Cr2Ni9Ge in P4/mmm, #123 | DFT (r2SCAN) | elastic constant C11: 276 GPa | elastic constant C12: 153 GPa | elastic constant C13: 167 GPa | elastic constant C33: 262 GPa | elastic constant C44: 138 GPa | elastic constant C66: 139 GPa
La3Ag2In2 in C2/m, #12 | DFT (r2SCAN) | elastic constant C44: 33.1 GPa | elastic constant C55: 21.0 GPa | elastic constant C66: 15.9 GPa | elastic constant C15: 12.7 GPa | elastic constant C25: 4.1 GPa | elastic constant C35: 7.7 GPa